First-principles data

1. hexagonal ScAlCO [#186], neutral Sc interstitial, 32-atom simulation cell: DFT-PBEsol (remark: doubtful) net spin magnetization integrated over the cell 0.297 Bohr magnetons, maximum local spin moment 0.084 Bohr magnetons